Calculated properties

At the r²SCAN level, CuWO3F2 in P21/m shows a square root of the a-axis mean-square displacement of O at 298 K of 0.108 angstrom, an rms vibrational amplitude of O in the b direction at 298 K of 0.119 angstrom, an rms vibrational amplitude of oxygen in the c direction at 298 K of 0.102 angstrom, a square root of the a-axis mean-square displacement of F at 298 K of 0.108 angstrom, an rms vibrational amplitude of F in the b direction at 298 K of 0.105 angstrom and an rms vibrational amplitude of fluorine in the c direction at 298 K of 0.101 angstrom.